DFT results

AuRh(SO4)2 (C2/m, #12) by r²SCAN => ΔE_hull 67 meV atom⁻¹, cohesive energy Ec 4.14 eV/atom, ρ 4.89 g/cm3, formation energy with SOC -1.006 eV/atom